Computed values

| Formula | Symmetry | System | Method | Remark | Result |
|---|---|---|---|---|---|
| Ni<sub>6</sub>CoFe | P4/mmm, No. 123 | - | MEAM (force field) | - | bulk modulus 190 GPa |
| AuZnAl | F-43m | on the lattice of PtZnAl | rSCAN | - | density of states within about 0.2 eV of the Fermi level 0.313 states/eV per atom; mean Fermi velocity 12.79 10⁵ m/s |
| Ta3Nb4P7 | C2/m | - | DFT-PBEsol | - | volume 15.5 Å³ per atom |
| V<sub>3</sub>Na<sub>2</sub>S<sub>6</sub>Te | P-62m, No. 189 | - | rev-vdW-DF2 | - | theoretical band gap 0.00 eV |
| Ga3AlSb4 | Amm2 | -2% uniaxial strain along [010] | DFT (LDA) | doubtful: the gap is so narrow that the bands may be crossed or inverted | theoretical band gap 0.12 eV |
| CuCo3 | P4/mmm | - | MACE-MPA-0 (machine-learned potential) | without LO-TO splitting | top optical phonon 240 cm⁻¹ |
| Zr<sub>2</sub>PbBaO<sub>6</sub> | Cmmm, No. 65 | - | HSE06@PBE | - | theoretical band gap 4.45 eV |
| CsCl-type MnNi | - | - | DFT-PBEsol | - | net moment 2.15 μB per atom |
| AlTa<sub>5</sub>C<sub>6</sub> | Pmmm, No. 47 | - | DFT-PBE | - | density 12.61 g/cm³; mean distance to the nearest neighbour 2.210 Å; lattice constant a 3.144 Å; lattice constant b 4.459 Å; lattice constant c 9.432 Å; mean distance from the Al site to its 6 nearest neighbours 2.198 Å |
| In<sub>2</sub>Ba<sub>3</sub>O<sub>6</sub> | I4/mmm, No. 139 | +2.4% uniaxial deformation along [001] | DFT-PBEsol | - | energy relative to the unstrained cell 3.569 meV/atom; uniaxial stress, positive in tension 2.959 GPa |
| Rh<sub>2</sub>YGe<sub>2</sub> | I4/mmm, No. 139 | - | DFT-r2SCAN | - | theoretical band gap 0.00 eV |
| AgGaO<sub>2</sub> (silver gallate) | P3m1, No. 156 | - | DFT (LDA) | - | energy of formation -1.13 eV per atom |